Relaxed structures from a DFT study of interstitial C near the interface of SiO2 on 4H-SiC(1-100)

They can include metastable forms and reference structures, such as a clean host or a free molecule. Learned potentials proposed many of the starting structures, and made any amorphous part.

A periodic cell (C81H4O69Si112), relaxed in r2SCAN:
266
Lattice="12.3112 0 0 0 10.0772 0 -0.1149 0.7693 25.09" pbc="T T T"
Si 7.616 5.176 0.244
Si 10.693 5.157 0.209
Si 4.524 5.285 0.18
C 7.756 7.083 0.21
C 1.475 7.195 0.223
C 4.599 7.199 0.153
H 3.027 10.04 0.168
Si 1.455 5.302 0.263
C 10.726 7.071 0.395
Si 6.084 2.701 1.144
Si 12.273 2.67 1.131
Si 3.014 2.794 1.115
C 6.057 4.588 1.075
C 12.255 4.55 1.088
Si 3.041 7.771 1.121
Si 6.152 7.787 1.054
Si 9.169 2.727 1.229
C 9.139 4.571 1.152
C 3.013 4.688 1.167
Si 9.203 7.777 1.218
Si 12.272 7.765 1.191
C 3.031 9.64 1.192
C 12.218 9.647 1.181
C 6.156 9.668 1.161
C 9.181 9.67 1.179
Si 1.482 0.207 2.03
Si 4.578 0.215 2.021
C 1.508 2.102 2.016
C 4.536 2.112 2.004
Si 7.654 0.207 2.092
Si 10.713 0.201 2.092
C 7.62 2.102 2.074
C 10.73 2.096 2.062
Si 6.095 5.227 2.889
Si 9.167 5.225 2.92
Si 12.253 5.208 2.9
Si 3.026 5.259 2.932
C 3.042 7.148 2.911
C 6.139 7.128 2.854
C 12.277 7.11 2.943
C 9.192 7.123 2.961
Si 1.496 2.716 3.803
Si 4.555 2.72 3.798
Si 7.637 2.719 3.833
Si 10.73 2.715 3.826
C 1.485 4.605 3.813
C 4.564 4.61 3.805
C 7.629 4.606 3.813
C 10.717 4.602 3.808
Si 7.65 7.748 3.818
Si 10.738 7.742 3.837
Si 1.502 7.754 3.82
Si 4.59 7.762 3.78
C 1.486 9.644 3.814
C 7.655 9.636 3.848
C 4.582 9.65 3.803
C 10.725 9.632 3.85
Si 3.032 0.193 4.695
Si 6.11 0.197 4.709
Si 9.193 0.192 4.733
Si 12.269 0.193 4.719
C 3.026 2.09 4.695
C 6.096 2.09 4.693
C 9.189 2.089 4.716
C 12.268 2.09 4.706
Si 1.486 5.232 5.599
Si 4.571 5.234 5.582
Si 7.644 5.234 5.591
Si 10.727 5.232 5.589
C 1.5 7.127 5.604
C 4.585 7.131 5.57
C 7.654 7.127 5.595
C 10.735 7.123 5.609
Si 3.026 2.711 6.468
Si 6.109 2.711 6.461
Si 9.197 2.712 6.491
Si 12.263 2.713 6.481
C 3.033 4.602 6.488
C 6.103 4.599 6.468
C 9.194 4.602 6.481
C 12.256 4.602 6.494
Si 3.046 7.747 6.481
Si 9.196 7.75 6.492
Si 12.269 7.748 6.501
Si 6.12 7.752 6.475
C 3.033 9.637 6.478
C 6.117 9.639 6.482
C 9.201 9.638 6.505
C 12.269 9.636 6.497
C 4.572 2.083 7.329
C 1.482 2.084 7.36
C 7.651 2.086 7.354
C 10.738 2.093 7.398
Si 1.494 10.267 7.377
Si 4.574 10.265 7.356
Si 7.659 10.269 7.373
Si 10.74 10.271 7.398
Si 6.109 5.228 8.236
C 6.132 7.121 8.247
Si 3.039 5.226 8.279
Si 9.199 5.232 8.263
Si 12.252 5.229 8.28
C 3.05 7.121 8.27
C 9.201 7.125 8.271
C 12.264 7.122 8.289
Si 1.475 2.7 9.131
Si 4.58 2.707 9.083
Si 7.653 2.71 9.123
C 7.645 4.598 9.098
Si 4.61 7.734 9.146
C 4.584 9.619 9.126
C 7.67 9.636 9.147
Si 10.742 2.715 9.189
C 1.478 4.59 9.153
C 4.594 4.596 9.169
C 10.719 4.607 9.212
Si 1.503 7.745 9.157
Si 7.665 7.751 9.154
Si 10.722 7.751 9.188
C 1.491 9.632 9.16
C 10.748 9.64 9.181
C 3.04 2.048 9.92
C 6.098 2.072 9.96
C 9.186 2.08 10.024
Si 3.048 10.228 10.016
Si 6.118 10.265 9.997
C -0.025 2.099 10.117
Si -0.031 10.271 10.094
Si 9.207 10.274 10.051
Si 7.64 5.235 10.845
Si 1.475 5.235 10.923
C 1.51 7.126 10.938
C 4.655 7.113 10.935
C 7.673 7.133 10.942
Si 4.638 5.219 10.983
Si 10.713 5.257 11.021
C 10.705 7.15 11
Si 3.026 2.697 11.618
Si 6.059 2.675 11.713
Si 9.203 2.683 11.795
C 3.025 4.586 11.752
C 9.117 4.559 11.772
Si 3.102 7.696 11.783
Si -0.037 7.762 11.819
Si 6.166 7.8 11.837
C 3.066 9.567 11.804
C 6.131 9.674 11.766
C 9.214 9.692 11.844
Si -0.023 2.751 11.938
C 6.201 4.549 11.859
C -0.053 4.647 11.938
Si 9.168 7.815 11.881
C -0.023 9.625 11.898
C 4.509 2.087 12.591
C 7.596 2.113 12.631
C 1.605 2.044 12.665
C 10.725 2.084 12.725
Si 1.566 10.215 12.714
Si 4.586 10.274 12.657
Si 7.641 10.326 12.678
Si 10.755 10.288 12.801
O 8.698 4.941 13.146
O 3.274 6.924 13.24
O 12.232 7.101 13.323
Si 7.155 4.444 13.518
Si 2.986 5.331 13.459
O 6.374 7.494 13.469
O 8.966 7.56 13.516
Si 0.076 5.503 13.625
H 10.651 2.478 13.749
O 7.304 2.832 13.886
O 2.122 2.523 13.963
Si 3.768 2.77 14.127
H 4.625 9.818 14.062
O 1.559 5.243 14.204
O 7.602 9.719 14.196
O 4.007 4.398 14.329
Si 7.647 8.089 14.344
O 1.741 9.713 14.253
O 10.822 9.816 14.374
O 11.385 5.085 14.822
O 6.669 5.121 14.867
O 4.222 2.057 15.479
Si 1.776 8.978 15.694
O 2.799 7.708 15.772
O 7.648 7.815 15.942
Si 11.194 9.395 15.898
O 0.245 8.507 15.975
Si 11.356 4.677 16.387
Si 6.139 5.138 16.386
O 11.025 3.093 16.481
O 5.103 6.383 16.455
O 9.963 8.655 16.612
O 11.516 0.603 16.806
Si 4.021 7.502 16.835
O 2.304 10.046 16.813
Si 4.23 2.812 16.91
O 5.523 3.755 16.957
O 2.989 3.837 17.069
O 0.482 4.912 17.141
O 10.16 5.457 17.129
O 4.668 9.003 17.066
Si 8.511 8.346 17.248
O 7.455 5.242 17.275
Si 11.721 2.02 17.473
O 0.967 2.398 17.681
Si 3.648 10.114 17.738
Si 1.57 3.899 17.818
O 4.211 1.549 17.93
Si 8.821 5.531 18.032
O 7.799 9.639 17.983
O 3.338 7.079 18.249
O 8.674 7.139 18.359
O 11.088 2.127 18.951
O 8.915 4.376 19.192
O 3.346 9.554 19.233
O 1.871 4.276 19.357
Si 8.077 10.204 19.513
Si 3.468 7.97 19.599
O 9.652 9.788 19.607
O 7.954 1.788 19.81
O 4.968 7.678 20.161
Si 8.627 3.243 20.345
O 11.805 8.157 20.27
O 2.212 7.591 20.523
O 7.085 9.33 20.512
Si 11.345 2.14 20.551
Si 10.752 9.332 20.7
Si 1.274 4.322 20.858
O 0.262 3.065 21.029
O 0.479 5.735 20.998
O 9.976 2.792 21.121
Si 0.699 7.339 21.05
Si 6.221 8.063 21.118
O 11.571 10.691 21.065
O 7.199 6.757 21.36
O 7.877 4.174 21.502
O 2.507 4.134 21.925
O 9.734 8.815 21.852
Si 7.873 5.597 22.281
O 0.624 7.939 22.535
O 5.513 8.32 22.542
O 9.415 6.312 22.664
H 10.727 4.631 23.063
Si 9.456 7.955 23.146
O 2.939 8.973 23.112
Si 2.787 4.508 23.478
C 10.648 5.611 23.516
Si 1.399 8.81 23.634
Si 4.476 8.926 23.613
O 0.762 10.325 23.673
O 4.97 10.492 23.724
O 4.142 5.408 23.755
O 7.298 5.438 23.774
O 7.636 0.898 23.856
O 10.471 0.929 23.863
O 1.514 5.445 23.856
O 8.019 8.219 23.888
O 10.665 8.359 24.121
Si 11.965 1.047 24.55
Si 6.161 1.125 24.556
Si 9.054 1.23 24.605
O 2.866 3.263 24.558
O -0.1 2.664 24.748
O 5.949 2.735 24.75
O 9.033 2.847 24.821

A periodic cell (C81H4O69Si112, charge -1, net moment 1 μB), relaxed in r2SCAN:
266
Lattice="12.3112 0 0 0 10.0772 0 -0.1149 0.7693 25.09" pbc="T T T"
Si 7.662 5.139 0.035
Si 4.56 5.267 0.138
C 4.641 7.19 0.147
C 7.852 7.025 0.192
C 1.536 7.235 0.231
H 3.072 10.061 0.183
Si 1.535 5.341 0.29
C 10.813 7.173 0.669
C 6.077 4.567 0.994
C 12.288 4.632 1.029
Si 6.225 7.752 1.014
Si 6.109 2.697 1.131
Si 12.26 2.724 1.108
Si 3.033 2.813 1.116
Si 3.103 7.788 1.127
C 3.058 4.702 1.164
Si 0.053 7.859 1.225
C 6.183 9.633 1.166
C 9.196 9.633 1.248
C 3.068 9.659 1.206
C 12.286 9.709 1.223
Si 9.135 2.616 1.315
C 8.979 4.397 1.256
Si 9.223 7.752 1.256
Si 4.62 0.213 2.023
Si 1.53 0.256 2.05
C 4.555 2.11 1.996
C 1.514 2.151 2.009
Si 7.656 0.161 2.126
Si 10.748 0.198 2.117
C 7.585 2.023 2.127
C 10.759 2.087 2.083
Si 6.151 5.206 2.824
C 6.185 7.111 2.835
Si 9.201 5.199 2.881
Si 12.276 5.248 2.877
Si 3.069 5.267 2.928
C 3.085 7.157 2.916
C 0.027 7.143 2.973
C 9.219 7.101 3.006
Si 1.518 2.739 3.8
Si 4.587 2.722 3.789
Si 7.652 2.706 3.845
Si 10.761 2.727 3.832
C 1.513 4.625 3.804
C 4.609 4.611 3.788
C 7.661 4.587 3.807
C 10.763 4.612 3.81
Si 7.68 7.722 3.832
Si 10.769 7.739 3.846
Si 1.554 7.772 3.836
Si 4.641 7.756 3.768
C 4.618 9.648 3.81
C 1.528 9.664 3.828
C 7.678 9.608 3.881
C 10.759 9.63 3.872
Si -0.009 0.202 4.726
Si 3.071 0.202 4.699
Si 6.138 0.191 4.721
Si 9.219 0.186 4.739
C -0.012 2.098 4.714
C 3.054 2.1 4.692
C 6.113 2.083 4.712
C 9.216 2.086 4.723
Si 1.514 5.241 5.592
Si 4.609 5.233 5.566
Si 7.671 5.222 5.578
Si 10.76 5.234 5.584
C 1.536 7.137 5.619
C 4.619 7.131 5.57
C 7.677 7.113 5.612
C 10.768 7.125 5.624
Si -0.02 2.719 6.482
Si 3.054 2.717 6.464
Si 6.13 2.71 6.466
Si 9.222 2.712 6.49
C -0.023 4.607 6.5
C 3.063 4.607 6.482
C 6.13 4.596 6.471
C 9.223 4.6 6.481
Si 6.147 7.747 6.481
Si 9.222 7.745 6.493
Si -0.012 7.752 6.506
Si 3.081 7.751 6.482
C -0.013 9.641 6.505
C 3.064 9.642 6.484
C 6.142 9.635 6.497
C 9.226 9.635 6.514
C 4.594 2.085 7.337
C 1.511 2.089 7.363
C 7.675 2.085 7.362
C 10.764 2.095 7.402
Si 1.522 10.271 7.376
Si 4.602 10.267 7.361
Si 7.684 10.268 7.377
Si 10.764 10.273 7.397
Si 6.131 5.228 8.234
Si -0.036 5.233 8.279
Si 3.064 5.229 8.273
Si 9.22 5.232 8.258
C -0.024 7.126 8.296
C 3.076 7.125 8.276
C 6.153 7.12 8.256
C 9.222 7.125 8.277
Si 1.499 2.704 9.129
Si 4.601 2.71 9.085
Si 7.673 2.711 9.125
C 7.666 4.599 9.103
C 4.607 9.621 9.132
Si 10.762 2.718 9.187
C 1.502 4.594 9.154
C 4.616 4.599 9.172
C 10.739 4.61 9.214
Si 1.526 7.749 9.158
Si 4.633 7.736 9.15
Si 7.686 7.751 9.157
Si 10.742 7.752 9.187
C 1.513 9.636 9.161
C 7.69 9.637 9.156
C 10.765 9.642 9.181
C 3.062 2.053 9.923
C 6.118 2.074 9.969
C 9.206 2.084 10.03
Si 3.072 10.232 10.011
Si 6.138 10.267 10.003
C -0.005 2.102 10.113
Si -0.016 10.274 10.084
Si 9.226 10.277 10.053
Si 7.655 5.237 10.849
Si 1.492 5.239 10.921
C 1.526 7.13 10.942
C 4.672 7.116 10.941
C 7.689 7.136 10.946
Si 4.654 5.223 10.985
Si 10.725 5.26 11.02
C 10.719 7.153 11
Si 3.043 2.704 11.618
Si 6.074 2.678 11.72
Si 9.216 2.688 11.801
C 3.04 4.592 11.754
C 9.127 4.564 11.785
Si 3.117 7.7 11.783
Si -0.025 7.762 11.819
Si 6.182 7.802 11.84
C 3.083 9.572 11.795
C 6.145 9.677 11.775
C 9.228 9.695 11.847
Si -0.009 2.756 11.928
C 6.213 4.551 11.865
C -0.04 4.65 11.932
Si 9.184 7.818 11.882
C -0.017 9.627 11.883
C 1.617 2.052 12.649
C 4.521 2.093 12.605
C 7.611 2.116 12.641
C 10.742 2.089 12.724
Si 1.57 10.226 12.672
Si 4.596 10.279 12.66
Si 7.656 10.327 12.684
Si 10.768 10.292 12.799
O 8.701 4.946 13.159
O 3.282 6.929 13.241
O 12.232 7.098 13.323
Si 7.156 4.449 13.531
Si 2.988 5.338 13.459
O 6.392 7.492 13.471
O 8.985 7.562 13.517
Si 0.075 5.498 13.623
H 10.676 2.481 13.749
O 7.315 2.836 13.895
O 2.122 2.514 13.957
Si 3.765 2.775 14.137
H 4.625 9.822 14.066
O 1.56 5.248 14.204
O 1.708 9.704 14.194
O 7.618 9.716 14.201
O 3.998 4.405 14.339
Si 7.666 8.085 14.347
O 10.824 9.829 14.375
O 11.373 5.054 14.803
O 6.641 5.112 14.878
O 4.189 2.088 15.511
Si 1.755 9.009 15.641
O 2.798 7.765 15.733
O 7.658 7.796 15.939
Si 11.187 9.392 15.9
O 0.242 8.512 15.955
Si 11.296 4.645 16.369
Si 6.084 5.175 16.391
O 5.078 6.448 16.437
O 10.99 3.057 16.475
O 9.972 8.617 16.598
O 2.264 10.152 16.681
O 11.494 0.584 16.832
Si 3.984 7.553 16.832
Si 4.152 2.854 16.94
O 5.428 3.818 16.979
O 2.893 3.854 17.11
O 0.4 4.912 17.145
O 10.07 5.403 17.076
O 4.591 9.061 17.123
O 7.38 5.27 17.299
Si 8.527 8.308 17.253
Si 11.652 2.003 17.515
Si 3.521 10.177 17.712
O 0.885 2.411 17.771
Si 1.476 3.92 17.869
O 4.122 1.589 17.96
Si 8.769 5.495 18.04
O 7.831 9.602 17.98
O 3.251 7.098 18.203
O 8.687 7.108 18.361
O 10.964 2.085 18.966
O 3.001 9.601 19.134
O 8.851 4.318 19.166
O 1.734 4.349 19.399
Si 3.246 8.039 19.529
Si 8.008 10.145 19.534
O 7.847 1.724 19.751
O 9.546 9.711 19.792
O 4.707 7.946 20.158
Si 8.459 3.192 20.314
O 11.724 8.158 20.303
O 2.056 7.516 20.436
O 6.986 9.265 20.472
Si 11.196 2.138 20.578
Si 1.137 4.338 20.906
Si 10.693 9.308 20.855
O 0.106 3.095 21.025
O 6.678 6.555 21.032
Si 6.041 8.044 21.042
O 9.804 2.762 21.125
O 0.349 5.742 21.139
Si 0.596 7.347 21.091
O 11.484 10.713 21.122
O 7.533 4.05 21.357
O 2.387 4.106 21.944
Si 7.502 5.559 22.034
O 8.978 6.241 22.055
O 9.91 8.747 22.13
O 0.687 8.069 22.514
O 5.561 8.299 22.559
Si 9.532 7.44 23.009
O 2.998 9.001 23.101
Si 2.736 4.519 23.473
O 11.01 6.87 23.486
O 6.942 5.55 23.558
Si 1.471 8.866 23.645
Si 4.528 8.92 23.618
O 4.085 5.42 23.716
O 0.829 10.377 23.72
O 5.008 10.487 23.728
O 7.668 0.801 23.875
O 1.488 5.489 23.868
O 8.328 8.158 23.95
O 10.515 0.784 23.95
H 9.423 4.56 24.259
Si 6.207 1.094 24.568
Si 12.003 1.065 24.59
O 2.838 3.281 24.56
Si 9.075 1.1 24.653
O 6.001 2.703 24.749
O 12.179 2.696 24.733
O 9.033 2.707 24.906
C 9.351 5.441 24.889
Si 10.872 6.305 25.038

A periodic cell (C81H4O69Si112, charge -1, net moment 1 μB), relaxed in r2SCAN:
266
Lattice="12.3112 0 0 0 10.0772 0 -0.1149 0.7693 25.09" pbc="T T T"
Si 7.658 5.167 0.146
Si 4.547 5.292 0.167
C 7.822 7.058 0.165
C 4.617 7.205 0.157
H 3.048 10.045 0.178
Si 10.758 5.243 0.338
Si 1.484 5.318 0.31
C 1.496 7.207 0.252
C 10.774 7.141 0.47
C 6.096 4.586 1.036
Si 6.209 7.777 1.013
Si 6.114 2.707 1.13
Si 3.041 2.804 1.127
C 9.177 4.561 1.13
Si 3.069 7.779 1.129
Si -0.006 2.683 1.153
Si 9.199 2.722 1.218
C -0.006 4.567 1.164
C 3.048 4.697 1.182
Si 9.224 7.782 1.215
Si 12.304 7.797 1.23
C 3.057 9.649 1.203
C 6.185 9.666 1.16
C 9.206 9.68 1.182
C 12.255 9.674 1.2
Si 1.512 0.224 2.04
Si 4.612 0.216 2.017
C 1.542 2.116 2.037
C 4.567 2.117 2.005
Si 7.682 0.211 2.083
Si 10.737 0.208 2.091
C 7.645 2.108 2.074
C 10.757 2.102 2.071
C 6.17 7.131 2.839
Si 6.131 5.232 2.857
Si 9.191 5.233 2.907
Si 12.295 5.225 2.942
Si 3.059 5.269 2.943
C 3.069 7.157 2.924
C 0.003 7.124 2.982
C 9.211 7.126 2.975
Si 1.527 2.727 3.816
Si 4.586 2.727 3.794
Si 7.663 2.724 3.826
Si 10.753 2.724 3.828
C 1.525 4.615 3.844
C 4.602 4.618 3.802
C 7.656 4.609 3.804
C 10.741 4.612 3.818
Si 10.758 7.749 3.841
Si 1.534 7.767 3.838
Si 4.625 7.767 3.771
Si 7.674 7.75 3.813
C 7.68 9.642 3.848
C 1.516 9.656 3.827
C 4.611 9.656 3.806
C 10.748 9.64 3.856
Si -0.02 0.202 4.72
Si 3.063 0.202 4.697
Si 6.138 0.203 4.705
Si 9.214 0.198 4.73
C -0.018 2.1 4.713
C 3.059 2.098 4.703
C 6.124 2.097 4.696
C 9.212 2.097 4.72
Si 1.516 5.243 5.615
Si 4.601 5.242 5.577
Si 7.667 5.242 5.582
Si 10.746 5.242 5.594
C 1.527 7.138 5.624
C 4.611 7.139 5.572
C 7.672 7.134 5.599
C 10.755 7.133 5.621
Si -0.027 2.723 6.483
Si 3.053 2.72 6.471
Si 6.133 2.719 6.46
Si 9.217 2.721 6.49
C 3.063 4.611 6.497
C 6.129 4.606 6.469
C 9.212 4.61 6.486
C 12.277 4.612 6.502
Si -0.022 7.758 6.506
Si 3.073 7.757 6.485
Si 6.142 7.759 6.476
Si 9.214 7.758 6.492
C -0.022 9.646 6.502
C 3.058 9.646 6.483
C 6.14 9.647 6.485
C 9.22 9.647 6.507
C 4.597 2.092 7.334
C 1.505 2.094 7.362
C 7.672 2.094 7.36
C 10.758 2.103 7.401
Si 1.515 10.276 7.374
Si 4.599 10.274 7.356
Si 7.679 10.277 7.373
Si 10.757 10.28 7.396
Si 6.128 5.237 8.236
Si 3.061 5.235 8.283
Si 9.213 5.241 8.264
Si 12.268 5.239 8.283
C -0.032 7.132 8.296
C 3.071 7.13 8.278
C 6.149 7.13 8.251
C 9.215 7.134 8.275
Si 1.493 2.71 9.13
Si 4.6 2.716 9.084
Si 7.67 2.719 9.126
C 7.661 4.607 9.105
Si 4.629 7.744 9.149
C 4.604 9.628 9.127
Si 10.756 2.725 9.189
C 1.495 4.6 9.155
C 4.614 4.605 9.174
C 10.732 4.617 9.217
Si 1.52 7.755 9.158
Si 7.68 7.759 9.157
Si 10.735 7.76 9.188
C 1.507 9.642 9.159
C 7.686 9.645 9.152
C 10.76 9.649 9.18
C 3.058 2.059 9.919
C 6.115 2.081 9.968
C 9.202 2.091 10.031
Si 3.067 10.238 10.009
Si 6.135 10.274 10.001
C -0.01 2.108 10.114
Si -0.021 10.28 10.086
Si 9.221 10.284 10.054
Si 1.486 5.244 10.923
Si 7.65 5.244 10.853
C 1.522 7.135 10.94
C 4.669 7.122 10.939
C 7.684 7.143 10.946
Si 4.651 5.229 10.986
Si 10.72 5.266 11.025
C 10.714 7.159 11.001
Si 3.039 2.708 11.617
Si 6.072 2.684 11.72
Si 9.213 2.694 11.805
C 3.036 4.596 11.752
C 9.123 4.571 11.787
Si 3.114 7.705 11.781
Si -0.029 7.77 11.818
Si 6.178 7.809 11.841
C 3.079 9.577 11.792
C 6.142 9.683 11.772
C 9.223 9.702 11.848
Si -0.012 2.761 11.932
C 6.209 4.557 11.866
C -0.043 4.656 11.935
Si 9.178 7.825 11.885
C -0.021 9.633 11.884
C 4.518 2.097 12.598
C 7.606 2.122 12.642
C 1.615 2.054 12.652
C 10.739 2.094 12.727
Si 1.569 10.225 12.678
Si 4.593 10.284 12.657
Si 7.651 10.333 12.687
Si 10.764 10.297 12.804
O 8.695 4.952 13.161
O 3.282 6.933 13.239
O 12.234 7.107 13.321
Si 7.15 4.456 13.535
Si 2.989 5.341 13.459
O 6.387 7.499 13.471
O 8.977 7.568 13.519
Si 0.077 5.508 13.626
H 10.673 2.486 13.752
O 7.308 2.842 13.895
O 2.124 2.517 13.958
Si 3.767 2.776 14.133
H 4.622 9.826 14.062
O 1.561 5.252 14.202
O 1.714 9.688 14.195
O 7.612 9.721 14.202
O 4.001 4.405 14.332
Si 7.659 8.09 14.354
O 10.82 9.83 14.378
O 11.379 5.078 14.81
O 6.628 5.124 14.875
O 4.208 2.078 15.495
Si 1.75 8.99 15.647
O 2.787 7.738 15.748
O 7.648 7.8 15.944
O 0.232 8.5 15.949
Si 11.18 9.387 15.905
O 11.032 3.05 16.432
Si 11.32 4.644 16.372
Si 6.092 5.166 16.4
O 5.069 6.425 16.471
O 9.958 8.621 16.599
O 2.259 10.131 16.688
O 11.501 0.577 16.835
Si 4.174 2.84 16.927
Si 3.971 7.533 16.854
O 5.456 3.794 16.975
O 2.922 3.854 17.073
O 0.427 4.904 17.149
O 10.096 5.385 17.095
O 4.582 9.043 17.121
O 7.406 5.254 17.281
Si 8.518 8.3 17.268
Si 11.685 2.006 17.488
O 0.926 2.397 17.73
Si 3.521 10.164 17.715
Si 1.514 3.905 17.848
O 4.125 1.578 17.946
Si 8.785 5.474 18.047
O 7.812 9.577 18.014
O 3.232 7.1 18.232
O 8.691 7.087 18.36
O 11.009 2.146 18.938
O 3.017 9.602 19.148
O 8.856 4.284 19.157
O 1.81 4.309 19.379
Si 3.3 8.049 19.555
Si 8.057 10.107 19.57
O 9.627 9.723 19.706
O 7.885 1.691 19.817
O 4.801 7.971 20.088
O 11.854 8.184 20.231
Si 8.511 3.178 20.342
Si 11.262 2.142 20.547
O 7.092 9.183 20.535
O 2.167 7.546 20.552
Si 10.776 9.307 20.772
Si 1.202 4.328 20.881
O 0.17 3.093 21.019
O 11.58 10.711 21.032
O 9.878 2.757 21.119
O 0.405 5.734 21.063
Si 0.655 7.339 21.074
Si 6.066 8.007 21.083
O 6.521 6.454 21.206
O 7.655 4.078 21.406
O 8.923 6.538 21.867
O 2.434 4.129 21.95
O 10 8.751 22.022
Si 7.64 5.608 22.057
O 5.48 8.349 22.544
O 0.603 7.915 22.573
H 10.831 5.216 22.947
Si 9.642 7.557 23.093
O 2.921 8.974 23.13
Si 2.754 4.518 23.491
C 10.548 5.994 23.643
Si 4.462 8.939 23.62
O 4.108 5.423 23.749
O 7.35 5.434 23.68
Si 1.381 8.81 23.655
O 0.784 10.339 23.686
O 4.958 10.506 23.748
O 7.651 0.869 23.858
O 10.507 0.987 23.854
O 1.479 5.445 23.9
O 8.147 8.054 23.864
O 10.665 8.452 24.236
Si 6.181 1.118 24.552
Si 11.983 1.06 24.557
Si 9.079 1.209 24.587
O 2.869 3.275 24.572
O 5.972 2.729 24.746
O -0.063 2.682 24.773
O 9.043 2.835 24.819
